1. HfFe4Ir [F-43m]: r²SCAN 400–700 nm absorption cross section per volume of a sphere in water in the small-particle limit 13 μm²/μm³, 700–1350 nm absorption cross section per volume of a sphere in water in the small-particle limit 3.6 μm²/μm³